| crystal | symmetry | method | formation energy [eV atom⁻¹] |
|---|---|---|---|
| Cd2ScIn5O10F2 | I212121 | r2SCAN+rVV10 | -2.15 |
| O17S6 | P1 | r²SCAN | -1.08 |
| N9Sr2Ti6 | P-31m | r²SCAN | -1.63 |
| MgSSeZn | P3m1 | r²SCAN | -1.24 |